Calculated properties

PtAgCu3 (space group I4mm), neutral H interstitial, supercell size: 25 atoms by TM (remark: doubtful) -> average DOS within approximately ±0.4 eV of the Fermi level 0.366 states/eV per atom
Nb (space group P63/mmc), vanadium at a substitutional site (16-fold site), on 1 of 36 sublattice sites by optB88-vdW (remark: doubtful: it includes the strain energy of another functional's geometry) -> substitutional energy 1.13 eV
2H-ScCuO2 (space group P63/mmc), Pt substituting for Cu, 1 in 8 by r2SCAN meta-GGA -> unit-cell parameter a 3.207 Å, c 11.47 Å, mean dopant–neighbour distance over the 2 closest atoms 1.989 Å, ΔV_atom/V_atom 0.460 %
Rb2PdH4 (space group P42/mnm), (100) surface, 5.8 Å film by HSE06 hybrid DFT -> calculated E_gap 4.10 eV
IrRhCo2 (space group I-4m2) by PET-OMat-S (machine-learned potential) (remark: without LO-TO splitting) -> highest optical phonon frequency at Γ 225 cm⁻¹
La2PdZnAs2O2 (space group P-4m2), S dopant on an As site, on 1 of 8 sublattice sites by DFT (PBEsol) -> average DOS within approximately ±0.4 eV of the Fermi level 0.327 states/eV per atom
YSc6InSiN7 (space group P-1), intermediate pair by PET-OMat-S (machine-learned potential) -> defect pairing energy (negative when pairing is favourable) -0.607 eV
Sc2InAl3N6 (space group Pmm2), O dopant on a N site (next to 4 Al and 2 In), on 1 of 24 sublattice sites by HSE06 hybrid DFT -> calculated largest gap near EF 2.326 eV, calculated highest occupied to lowest unoccupied eigenvalue gap 0.000 eV
GaAlSe3, nanosheet by r²SCAN+D3(BJ)-ATM -> IP 6.45 eV
PdPS (space group P213), neutral Pd-on-S antisite, 24-atom cell by r2SCAN meta-GGA -> greatest distance moved by any host atom 0.167 Å
Au2Al, slab model of the (001) surface, roughly 11 Å in thickness, outermost Au sites occupied by Ag by optPBE-vdW -> average DOS within approximately ±0.2 eV of the Fermi level 0.306 states/eV per atom
Ti2GaN (space group R3m), (11-20) surface, 5.9 Å thick by r2SCAN meta-GGA -> surface formation energy 2.18 J m⁻²
CoIrF6 (space group R-3), neutral Co-on-Ir antisite, 32-atom cell by HISS -> net spin magnetisation per cell 20 μB, maximum atom-resolved spin moment 3.135 μB
TaRu2Rh (space group P4/mmm), neutral Ta-on-Ru antisite, 32-atom cell by DFT (PBEsol) -> average DOS within approximately ±0.4 eV of the Fermi level 0.873 states/eV per atom
MgMnBi2S4Br2 (space group C2/m), (110) surface, 11.1 Å thick by TASK (remark: not the ground state) -> maximum atom-resolved spin moment 4.567 μB
Y6MnSn2 (space group P-62m) by PBEsol+DMFT -> calculated E_gap 0.00 eV
BaLaCuS3 (space group P21/m) by MACE-MPA-0 (machine-learned potential) -> min. optical phonon freq. at Γ (imag. as negative) 47.65 cm⁻¹
Ti6C3O2 (space group C2/m), (110) surface, 13.0 Å film by MACE-MPA-0 (machine-learned potential) -> surface formation energy 2.64 J m⁻²
HgZn2SSe2 (space group Cm), (010) surface, 6.0 Å thick by SCAN+rVV10 -> IP 5.90 eV
ilmenite NiTiO3 (space group R-3), Pt substituting for Ni, 1 in 8 by HSE06 hybrid DFT (remark: not the ground state) -> calculated highest occupied to lowest unoccupied eigenvalue gap 1.788 eV, net spin magnetisation per cell 14 μB, maximum atom-resolved spin moment 1.738 μB
PtAg5 (space group P-62m) by PET-OMAD-S (machine-learned potential) -> min. optical phonon freq. at Γ (imag. as negative) 73.85 cm⁻¹
LiCaAs (space group P4/nmm) by DSH -> calculated largest gap near EF 1.920 eV, calculated highest occupied to lowest unoccupied eigenvalue gap 1.920 eV
Mg7Sb (space group P-6m2), neutral vacancy on the Mg sublattice (site 3 of 3), supercell size: 48 atoms by r²SCAN+D3(BJ) (remark: doubtful) -> average DOS within approximately ±0.4 eV of the Fermi level 0.394 states/eV per atom
K4LiAg3Ti2S8 (space group P1) by r2SCAN meta-GGA -> strong-absorption onset (α = 10 μm⁻¹) 2.280 eV, R at 589 nm 20.41 %, real part of the complex refractive index at 589 nm 2.605, k at 589 nm 0.310, real part of the complex refractive index at 193 nm 1.841, k at 193 nm 1.111
Zr2FeNi9 (space group P4/mmm), neutral vacancy on the Fe sublattice, 48 atoms per supercell, pure elements as reference by r²SCAN+rVV10 (remark: doubtful: it includes the strain energy of another functional's geometry) -> ΔEf 2.09 eV
HfMoO4 (space group I41/amd), neutral Mo-on-Hf antisite, 24-atom cell, from the pure elements by r²SCAN+rVV10 -> ΔEf 5.20 eV
Pd7Cu2 (space group C2/m) by EAM (force field) -> V/N 14.2 A^3/atom
V3Mo (space group Fm-3m) by r2SCAN meta-GGA -> V/N 13.8 A^3/atom
Zr6NbRh5 (space group Immm) by r2SCAN meta-GGA -> V/N 17.9 A^3/atom
1T-SnS2 by rVV10 -> calculated largest gap near EF 0.987 eV, calculated highest occupied to lowest unoccupied eigenvalue gap 0.987 eV; vs measured: band gap 2.1 eV (n-type)
SrSiO3 (space group Pna21), Ge dopant on a Si site, on 1 of 8 sublattice sites by DFT-LDA (remark: doubtful: it includes the strain energy of another functional's geometry) -> substitutional energy 3.97 eV
CaAuIn (space group Pnma) by DFT-LDA -> average DOS within approximately ±0.4 eV of the Fermi level 0.473 states/eV per atom